the reactant complex (RC) for the ligand-exchange reaction SiCl<sub>2</sub>(CH<sub>3</sub>)<sub>2</sub> + Al(CH<sub>3</sub>)<sub>3</sub> → SiCl(CH<sub>3</sub>)<sub>3</sub> + Al(CH<sub>3</sub>)<sub>2</sub>Cl in the gas phase (spin-zero state) was studied in ωB97X-D3(BJ), where its Si–Cl distance (bond broken in the reaction) equals 2.10 Å, its Mayer bond order for the silicon–chlorine bond that undergoes cleavage in the reaction equals 0.98, its Al–C distance (bond broken in the reaction) equals 1.97 Å, its Mayer bond order for the aluminum–carbon bond that undergoes cleavage in the reaction equals 1.03, its d(Si–C) for the bond formed by the reaction equals 3.87 Å and its Mayer bond order of the Si–C bond formed in the reaction equals 0.00.
Within ωB97X-D3(BJ), the gas-phase ligand-exchange reaction SiHCl<sub>3</sub> + In(CH<sub>3</sub>)<sub>3</sub> → SiHCl<sub>2</sub>CH<sub>3</sub> + In(CH<sub>3</sub>)<sub>2</sub>Cl is found to have a Si–Cl interatomic distance for the bond that reacts in the first reactant of 2.03 Å, a MBO of the reacting Si–Cl bond in reactant 1 of 1.22, a Hirshfeld charge of Si in the first reactant of 0.35 e, a separation between the In and C atoms of the second reactant's reacting bond of 2.15 Å, a Mayer's bond order for the reacting indium-carbon bond in the second-listed reactant of 1.03 and a Hirshfeld charge of the indium atom in the second reactant of 0.60 e.
Within B3LYP-D4/C-PCM, the second transition state in the aqueous cleavage of the Si-Cl bond of Si(SiH3)3-Cl (a cluster model of silicon after a halogen's etch) by water (2 further explicit waters, in pure water, associative path; at this point: Si-Cl breaks and H transfer) is found to have a Si–Cl_LG distance (LG: leaving group) of 2.742 Å and an imaginary-mode frequency ν<sub>i</sub> (magnitude) of 412 cm^-1.
TS(CrO<sub>2</sub>Cl<sub>2</sub> + SiH<sub>2</sub>Cl<sub>2</sub> → CrO(SiH<sub>2</sub>ClO)Cl<sub>3</sub>, gas-phase addition) (on the singlet potential energy surface) was studied in ωB97X-D3(BJ), where its Si-Cl distance (breaking bond) equals 2.30 Å, its Si-Cl Mayer bond order (breaking bond) equals 0.73, its Cr-Cl distance (forming bond) equals 2.94 Å, its forming-bond Cr-Cl Mayer BO equals 0.34, its Si-O distance (forming bond) equals 1.84 Å and its forming-bond Si-O Mayer BO equals 0.61.
the protonolysis reaction SiCl<sub>4</sub>(g) + CH<sub>3</sub>CH<sub>2</sub>OH(g) → SiCl<sub>3</sub>OCH<sub>2</sub>CH<sub>3</sub>(g) + HCl(g) was studied in ωB97X-D3(BJ), where its Si–Cl interatomic distance for the bond that reacts in the first reactant equals 2.02 Å, its MBO of the reacting Si–Cl bond in reactant 1 equals 1.25, its Hirshfeld charge of Si in the first reactant equals 0.34 e, its separation between the H and O atoms of the second reactant's reacting bond equals 0.96 Å and its Mayer's bond order for the reacting hydrogen-oxygen bond in the second-listed reactant equals 0.98.
the reactant complex of the gas-phase addition Nb((CH3)3CN)(N(CH3)2)3 + SiH2Cl2 → Nb(SiH2ClNC(CH3)3)(N(CH3)2)3Cl (spin-zero state) was studied in ωB97X-D3(BJ), where its Si–Cl distance (bond broken in the reaction) equals 2.17 Å, its Mayer bond order for the silicon–chlorine bond that undergoes cleavage in the reaction equals 0.81, its d(Nb–Cl) for the bond formed by the reaction equals 2.69 Å, its Mayer bond order of the Nb–Cl bond formed in the reaction equals 0.44, its d(Si–N) for the bond formed by the reaction equals 3.60 Å and its Mayer bond order of the Si–N bond formed in the reaction equals 0.00.